Simulation summary

r²SCAN+rVV10 predicts that the ligand transfer F* + Hhfac → hfac* + HF, which hands hfac to a top Al atom (originally bonded to 4 F and 2 O) on AlOF in amorphous form (periodic surface cell, 1.39 nm² in area) (remark: one site of one small amorphous model; the starting site has a lower form) has a length of the newly formed O-Al bond in the product of 1.78 Å.